## hydroxylated m-HfO₂(1̄11) slab with 2.3 singly coordinated and 2.3 bridge-bonded OH groups per nm² of surface, surface Hf atom (bonded to 6 O, and to O of the adsorbate; 1.8 Å below the adsorbate-free surface's top heavy atom; one of 2 alike) beside the adsorbed product of the step O-Hf(OtBu)3* + H2O → O-Hf(OH)(OtBu)2* + tBuOH (earlier: Hf(OtBu)4 binds at O-H and loses OtBu as tBuOH), surface coverage 0.76 nm⁻²
PBEsol ΔSCF on r2SCAN+rVV10 geometries results
remark: its lab check passed, but had no case like this; its calibration, in a metal, may not carry over; the product may have lower forms; less sure for a transition metal in a compound
Hf 4f7/2 BE (vs. E_vac of the adsorbate-free surface, one-point calibration to experiment): 21.11 eV